DFT results

[DD-RSH-CAM with spin-orbit coupling] monoclinic Li2Sr3CaY2Mg10N12 (space group C2/m): calculated band gap E_g = 3.7 eV
[r²SCAN+U] triclinic Al3VO6 (space group P-1): bulk modulus = 247 GPa
[r²SCAN] Nd5NSe4 (space group R-3m), (10-110) surface (remark: on (1 0 −1 10), N next to Nd, H to N and Nd): r2SCAN NH3* dissociation barrier = 0.30 eV, r2SCAN transition-state energy for NH3 dissociation = -0.53 eV
[r²SCAN] Ni8Cu3Ga4Ge4 (space group Amm2): D_calc = 8.21 g/cm^3, energy relative to the most stable decomposition products = 82 meV per atom, cohesive energy per atom = 4.19 eV/atom, density of states at the Fermi energy = 0.44 per eV per atom
[r²SCAN] Ba3GaN3 (space group Cmcm), (010) surface: ionization potential = 2.6 eV
[r²SCAN] orthorhombic MoGaB (space group Cmcm), (1 7 0) surface: electron work function = 4.5 eV
[r²SCAN+D4] rhombohedral Th2C (space group R-3m): enthalpy of formation = -0.3 eV/atom
[r²SCAN] tetragonal Ta2Co2GeSi (space group P-4m2), (0 0 1) surface, no spin (remark: may be polar): surface formation energy = 3.0 J/m^2
[r²SCAN+rVV10] CsTh2As2P (space group P63mc): D_calc = 6.73 g/cm^3, energy relative to the most stable decomposition products = 20 meV per atom, cohesive energy per atom = 5.17 eV/atom
[r²SCAN+rVV10] CsMgScSe2S (space group P21/m): D_calc = 3.80 g/cm^3, energy relative to the most stable decomposition products = 45 meV per atom, cohesive energy per atom = 4.31 eV/atom
[HSE06] orthorhombic Ca4Ga6O12(O2) (space group Fmm2): calculated smallest direct gap = 4.24 eV, calculated SOC-corrected band gap = 4.24 eV, D_calc = 3.51 g/cm^3, energy relative to the most stable decomposition products = 24 meV per atom
[r²SCAN] cubic NaScTi6N8 (space group Fm-3m): D_calc = 4.95 g/cm^3, energy relative to the most stable decomposition products = 84 meV per atom, cohesive energy per atom = 6.19 eV/atom, density of states at the Fermi energy = 0.32 per eV per atom
[the study of a defect (r²SCAN+rVV10, against HSE06's band edges, with one trapped carrier's self-interaction removed)] CdBe3Se4 (space group P21), As on Se's site: ΔH_f of the defect at E_F = E_VBM + E_g/2 in its most favorable growth limit = 0.27 eV
[r²SCAN+rVV10] Sc2Zr5S13 (space group P-1), (-432) surface: surface formation energy = 0.6 J/m^2
[r²SCAN] Nb2Fe2CoSi (space group Cmcm), (101) surface: surface formation energy = 2.6 J/m^2
[r²SCAN+rVV10] SrSn2Bi (space group P4/mmm): volume = 29 Å³ per atom